Q: What does DFT (r2SCAN) give for a (001)-oriented intermetallic Ni3Hg2Ga2 surface (space group #139) (no spin)?
A: The surface energy is 0.55 J m-2.

Q: What does DFT (r2SCAN) give for HfO2 (space group Pbca)?
A: The weighted surface energy γ̄ (Wulff shape) is 1.37 J m-2, the Wulff area ratio A_{hkl}/A_total for the dominant form is 53 %, the equilibrium morphology flatness is 1.03, the elongation of the equilibrium morphology is 1.03, the Wulff crystal sphericity is 0.91 and the formation energy ΔEf for a 5 nm crystallite is -3.661 eV/atom.

Task: estimate the DFT (r2SCAN) result for the (210) surface of Ti4Tc4Si7 (titanium technetium silicide) (space group #139).
Answer: surface energy 2.14 J m-2

Task: estimate the DFT (r2SCAN) result for the (111) surface of Hg4Ge23 (mercury germanide) (space group #223) (remark: may be polar).
Answer: surface energy 0.85 J m-2

Q: What does DFT (r2SCAN) give for FeCoAs4 (iron cobalt arsenide) (space group #10)?
A: The bulk modulus is 135 GPa.

Task: estimate the DFT (r2SCAN) result for BaPrAlO4 (barium praseodymium aluminum oxide) (space group #19).
Answer: bulk modulus 118 GPa

Q: What does RPBE give for the (101) surface of Rh2SnTe (rhodium tin telluride) (space group #31)?
A: The RPBE-calculated hydrogen adsorption energy ΔE_H* is -0.19 eV.

Task: estimate the DFT (r2SCAN) result for the (111) surface of Lu2FeIr5B2 (space group P4/mbm).
Answer: surface energy 2.37 J m-2